First-principles data

| Compound | System | Theory | Remark | Position of the -1/-2 charge transition level relative to the valence-band maximum of 4H-SiC [eV] |
|---|---|---|---|---|
| C_i near the nitrided SiO2/4H-SiC(11-20) interface | 0.9 Å into the 4H-SiC from interface 2, bonded to 1 O at charge +2, bonded to 1 N + 3 Si at charge -2 | TASK | one site in one model; includes a wider rearrangement of the stack; the same calculation in HSE06 missed its lab check | 2.55 |